Simulation summary

Calculations on the La-Cu-Pd-Sn compound La<sub>4</sub>CuPdSn<sub>8</sub> (space group Cm) with vdW-DF2 (remark: doubtful: it includes the strain energy of another functional's geometry) yield an energy of mixing from La2CuSn4 and La2PdSn4 in the Amm2 structure of -4.004 meV/atom.